DFT results

Within r2SCAN, AgTaO3 (R-3c) is found to have a ΔHf of -2.23 eV atom⁻¹.
Within r²SCAN+U, orthorhombic AgCo₂O₄ (#57) is found to have an average volume per atom of 12.0 Å³/atom.
The (10-10) surface of Cr2UO6 (P-31m) was studied in r2SCAN, where its γ_surf equals 1.66 J m⁻².
Within r2SCAN, TaNbO4 (I41md) is found to have an average volume per atom of 11.8 Å³/atom.
Within r2SCAN, the (110) surface of In2Ti2O7 (C2/m) is found to have a γ_surf of 1.09 J m⁻².
Ni3Fe6TeO15 (R3c) was studied in r²SCAN+U, where its computed Eg^dir equals 2.34 eV.
triclinic Ni₃MoO₆ (#2) was studied in r²SCAN+U, where its ΔHf equals -1.50 eV atom⁻¹.
Within r2SCAN, trigonal CuZrS₂ (#156) is found to have a crystallographic density Dx of 5.02 g/cm3, a signed distance to the hull of all other phases (positive above) of 163 meV per atom, a cohesive energy of 5.06 eV atom⁻¹ and an electronic DOS g(EF) of 0.57 per eV per atom.